Simulation summary

HISS gives a threefold-coordinated N with a dangling bond (bonded to three Ga) near Si3N4/GaN interfaces on polar GaN faces (in the GaN, 1.1 Å away from interface 2 with Si3N4, nitrogen face (000-1)) (remark: one site in one model; shallow levels aren't counted) an equilibrium trap charge state with the Fermi level at E_v of GaN of 0.00 e and an equilibrium charge state with E_F at the conduction band edge of GaN of -1 e.

DD-r²SCAN gives a gallium–vacancy defect pair (Ga_Hf–Vac_O) in HfZrO4 in Pc (ordered alloy, lowest-energy configuration for each charge state) (remark: not checked against measurements) a relaxation volume ΔV_rel of the +1 charge state, Fermi energy at the valence band edge of -3.3 Å3, a relaxation volume in charge state +1 with the Fermi level at the conduction band minimum of -1.2 Å3, a gradient of formation energy against tensile biaxial strain, (001) plane, charge +1, p-type limit (E_F at VBM) of 103 meV/% and a dE^f/dε under [100] uniaxial tension, charge state +1, E_F = E_V of 26 meV/%.

DFT-r2SCAN predicts that an unsupported (100) film with a thickness of 0.72 nm, made of Cu in Fm-3m (4 atomic layers thick, top surface covered by an ordered nitrogen overlayer at 7.8 atoms nm⁻²) (remark: not checked against measurements; the adsorbed layer is unstable against desorbing as molecules) has a nitrogen adsorption energy ΔE_ads per adatom (referenced to ½ N2, negative if favorable, without zero-point correction) of 0.07 eV.

HSE06 on r²SCAN geometries predicts that an H atom (neighbours Ga at 1.56 Å (which has 3 O); nearest O at 2.92 and 2.95 Å) at an O vacancy holding one H (charge +1; as H on metal; the missing O was bonded to 1 In, 1 Ga and 1 Zn; nearest metals Ga at 1.9 Å, Zn at 2.3 Å, In at 2.6 Å, Zn at 3.0 Å and In at 3.5 Å) in amorphous In-Ga-Zn-O (In:Ga:Zn = 4:2:3) (remark: such values missed their lab check, which had only other elements; a learned potential made the glass) has a ²H quadrupole coupling constant C_Q of 0.075 MHz and a η_Q of 0.10.

transition-state theory on HSE06-D3(BJ)//r²SCAN+rVV10 gives the reaction NH2* + aniline → NHPh* + NH3 (surface group's replacement) on β-Si3N4(10-10) with 4.5 NH2 and 4.5 NH per nm² (1.32 nm² cell) (remark: not checked against measurements) a log_10 k(100 °C) for barrier crossing by the adsorbed reactant (k in s⁻¹) of -11.3, a log_10 k(200 °C) for barrier crossing by the adsorbed reactant (k in s⁻¹) of -6.1, a log_10 k(300 °C) for barrier crossing by the adsorbed reactant (k in s⁻¹) of -2.8 and a log_10 k(400 °C) for barrier crossing by the adsorbed reactant (k in s⁻¹) of -0.4.

transition-state theory on ωB97M-V//r²SCAN+rVV10 predicts that the reaction N-AlCl2* + NH3 → N-AlCl(NH2)* + HCl (co-reactant's ligand exchange; following N-H* + AlCl3 → N-AlCl2* + HCl; the grafted Al is bonded to one N and two NH2 of the surface) on AlN(10-10) passivated with NH2 on Al and H on N, one on each top-layer atom (surface supercell of 0.93 nm²) (remark: r2SCAN+rVV10 missed its lab check on barriers; a higher saddle may lie on the way; the products lie above the transition state) has a base-10 logarithm of the rate constant (s⁻¹) at 300 °C, with the adsorbed state as the initial state of 3.9 and a base-10 logarithm of the rate constant (s⁻¹) at 400 °C, with the adsorbed state as the initial state of 5.1.

DFT-r2SCAN gives a boron–fluorine defect pair (B_Si–F_C) in 4H-SiC in P63mc (4H polytype, charge +2, Cs symmetry, local vibrational mode: the highest of 2, mostly of atoms other than the defect's B and F, in a phonon gap) (remark: its lab check passed, but had no case like this) a change in harmonic wavenumber when the defect's boron-11 atom is replaced by boron-10 of 0.9 cm-1.

PBE0-D3(BJ)//ωB97X-D3(BJ) gives the gas-phase ion-pair formation e⁻ + SiCl2(NHMe2) → SiCl2⁻ + HNMe2⁺ + e⁻ (remark: not checked against measurements) a 0 K thermochemical threshold energy of 7.99 eV.

r²SCAN-D4//ωB97X-D3(BJ) gives the gas-phase dissociative ionization e⁻ + ClO3F → ClO2F⁺ (as loosely held pieces) + O + 2 e⁻ (remark: not checked against measurements) a 0 K thermochemical threshold energy of 14.96 eV.

r²SCAN + Boltzmann transport with a constant mean free path predicts that In5Bi3 in I4/mcm (structure optimized with r2SCAN) (remark: this method missed its lab check; without dispersion, so weakly bound layers or chains may lie too far apart; a component's sign depends on the scattering that is assumed; may not be converged; the bands' parts of the mean Hall coefficient nearly cancel, so unequal scattering could change even its sign) has an initial slope dρ_H/dB of the ordinary Hall resistivity for B ∥ a at 295 K (negative if electron-like) of -3.35 ×10⁻¹⁰ m³/C, a low-field ordinary R_H (295 K, H ∥ c) of -0.064 ×10⁻¹⁰ m³/C and an ordinary ⟨R_H⟩ (295 K, B → 0, orientation average) of -2.26 ×10⁻¹⁰ m³/C.

PBEsol on rescaled r²SCAN geometries predicts that an unsupported (110) film with a thickness of 1.21 nm, made of NiAl in Pm-3m (number of atomic layers: 6, T: 300 K, transport axis: [1-10]) (remark: not checked against measurements) has a ballistic conductance per unit width of 13.9 G₀/nm, a ballistic Landauer conductance per cross-sectional area G/A of 0.890 ×10¹⁵ S/m², a ballistic conductance per area normalized to the bulk value of 0.863 and a σ/σ_bulk in the constant relaxation time approximation with τ = τ_bulk of 0.784.

BEEF-vdW on rev-vdW-DF2 geometries gives an ordered monolayer of the aminosilane C6H17NSi (O-H* + R-SiMe2(NMe2) → O-SiMe2R* + HNMe2, R = ethyl) on α-quartz SiO2(0001) with 9.7 geminal silanols per nm² (2.44 molecules per nm², 2 per cell) (remark: this kind of calculation missed its lab check; such changes were mostly too negative) a work function change upon coating (vacuum level shift, no band bending) of -1.00 eV.

transition-state theory on r²SCAN+rVV10 gives the reaction [C5H7O2]* + MoCl5 → Cl* + [C5H7O2]MoCl4* at a full inhibitor layer of acetylacetone (enol) (bound by Hacac → C5H7O2* + ½ H2; 3.3 per nm²) on bare Mo(110) surface (1.54 nm² surface unit cell, gas-phase pressure of 10 Pa) (remark: not checked against measurements; each molecule is taken to wait as the bound ion; from a constrained structure, not a true saddle; the adsorbed precursor is ionized, so this holds only at about one per cell; the product can fall back, so it assumes a further step that takes 1 s; with estimated vibrations) a log10(net TOF / s⁻¹) at 250 °C, without competing reactions of -3.4, a log10(net TOF / s⁻¹) at 400 °C, without competing reactions of -3.1 and a log10(net TOF / s⁻¹) at 550 °C, without competing reactions of -4.5.

DFT-r2SCAN gives interstitial N at the Σ3 (111)[1-10] symmetric tilt grain boundary in CsCl-type RhAl (most stable interstitial site, one solute atom per 0.61 nm²) (remark: not checked against measurements) a segregation energy relative to an interstitial site in bulk RhAl (negative = favourable) of -1.28 eV.

PBE0-D3(BJ)//ωB97X-D3(BJ) predicts that the gas-phase dissociation InMe(tBu) → In(tBu) + CH3 (remark: not checked against measurements) has a BDE(0 K) of 1.19 eV.

DD-PBE0 on r²SCAN geometries predicts that an extra Cu atom in amorphous As2Se3 (charge 0, mean over cells) (remark: not checked against measurements; a learned potential made the glass; charge or spin leaves the guest in some cells; the guest binds to a flaw of the glass in some cells) has a migration energy barrier to a distance of 10 Å, referenced to the lowest site of 0.70 eV.